- Tl3TeCl (C2/m): r2SCAN (remark: doubtful: it includes the strain energy of another functional's geometry) ΔHf -0.62 eV atom⁻¹
- copper zinc chloride Cu2ZnCl4 (I-42m): optB88-vdW ΔHf -0.91 eV atom⁻¹
- CuAuCdSiTe4 (I-4): optB88-vdW ΔHf -0.15 eV atom⁻¹
- Rh4Sb3AsSe4 (R3): PBEsol ΔHf -0.58 eV atom⁻¹
- In6AsSb5 (P3m1): PET-OMAD-S (machine-learned potential) ΔHf -0.08 eV atom⁻¹
- intermetallic Mg2MoPt3 (P4/mmm): HSE06 ΔHf -0.71 eV atom⁻¹
- NaCaAs (F-43m): LDA ΔHf -0.93 eV atom⁻¹
- intermetallic Al3SnCu2 (Fmm2): PBEsol ΔHf -0.10 eV atom⁻¹
- ordered CdPbAs0.5PSb0.5 (C2): r²SCAN+rVV10 ΔHf 0.04 eV atom⁻¹
- Mo3As2P (P-62c): PET-OMat-S (machine-learned potential) ΔHf -0.35 eV atom⁻¹
- intermetallic MoRu2 (P63/mmc): HSE06 (remark: doubtful: it includes the strain energy of another functional's geometry) ΔHf 0.08 eV atom⁻¹
- magnesium lanthanum nitride MgLa3N (Pm-3m): HSE06 ΔHf -0.66 eV atom⁻¹
- B5AlN4As2 (P3m1): r2SCAN ΔHf -0.28 eV atom⁻¹
- ordered In0.6Al0.4As0.4Sb0.6 (R3m): SOGGA11 ΔHf -0.11 eV atom⁻¹
- intermetallic W2Ru3Cu3 (Amm2): LDA (remark: doubtful: it includes the strain energy of another functional's geometry) ΔHf 0.16 eV atom⁻¹
- intermetallic W2AuPd3 (Pmm2): HSE06 ΔHf 0.05 eV atom⁻¹